DFT results

Q: What does r2SCAN+rVV10 give for pyrochlore Ge2Lu2O7 in Fd-3m?
A: The shear modulus is 133 GPa and the Young's modulus is 335 GPa.

Task: estimate the r2SCAN+rVV10 result for orthorhombic AsS2Sc4 (001) in Cmcm.
Answer: surface energy 1.3 J/m2